DFT results

| Compound | Case | Method | Remark | Result |
|---|---|---|---|---|
| interfacial O vacancy in the SiO2/Si(001) model 2 | 1.4 Å into the amorphous SiO2 from interface 1, total charge 0, reaction: Si-Si + H2O → Si-OH + H-Si | hybrid DFT (HSE06) | one path at one site in one model; the reactants have a lower arrangement; not checked against measurements | energy of the initial state relative to the neutral site alone and H2O in the gas 0.08 eV |
| regular Si-Si bond near the Si4O5N2/Si(001) interface | 1.0 Å into the Si from interface 1, total charge 0, reaction: Si-Si + H2O → Si-OH + H-Si | r2SCAN+rVV10 | one path at one site in one model; not checked against measurements | energy of the initial state relative to the neutral site alone and H2O in the gas -0.63 eV; energy of the transition state relative to the neutral site alone and H2O in the gas 1.43 eV; energy of the final state relative to the neutral site alone and H2O in the gas -0.39 eV |
| regular C-C bond near the SiO2/4H-SiC interface (polar faces, model 4) | 1.1 Å into the 4H-SiC from interface 1, the Si face, (0001), of 4H-SiC against SiO2, total charge 0, reaction: C-C + H2O → C-OH + H-C | HISS | one path at one site in one model; not checked against measurements | energy of the initial state relative to the neutral site alone and H2O in the gas 0.21 eV; energy of the transition state relative to the neutral site alone and H2O in the gas 3.80 eV; energy of the final state relative to the neutral site alone and H2O in the gas 1.66 eV |